HSE06 hybrid DFT gives RuCu3 [#47] (on the lattice of RuIr3) a calculated bandgap of 0.00 eV.
HSEsol gives MgZnSSe [#160] (+1.5% biaxial strain in the (10-10) plane) a calculated bandgap of 2.45 eV.
HSE06 hybrid DFT predicts that Cd2Zn3S5 [R3m] has a calculated bandgap of 2.46 eV.
HSE06 hybrid DFT predicts that Sr2SSe [R3m] has a calculated bandgap of 3.31 eV.
HSE06 hybrid DFT gives NbIrGe [F-43m] (on the lattice of NbIrSn) a calculated bandgap of 1.37 eV.
HSE06 hybrid DFT gives RbLi2YCl6 [#148] (at 4 GPa) a calculated bandgap of 6.61 eV.
DFT (PBEsol) predicts that CdO [#160] (-2% uniaxial strain along [0001]) has a calculated bandgap of 0.00 eV. Measurements on unstrained CdO (rock-salt, Fm-3m) find a band gap of 0.8 eV (298 K, indirect).
HSE06 hybrid DFT gives Li3Nb2BiO9 [#164] a calculated bandgap of 3.11 eV.
HSE06 hybrid DFT predicts that TaVC [P31m] has a calculated bandgap of 0.00 eV.
MN15 gives SrAl2Te4 [#125] (-2% biaxial strain in the (110) plane) a calculated bandgap of 3.42 eV.
HSE06 hybrid DFT predicts that ZrNbVN3 [#8] (on the lattice of TaNbVN3) has a calculated bandgap of 0.00 eV.
M05-2X predicts that Cd2YBiO6 [#146] has a calculated bandgap of 5.88 eV.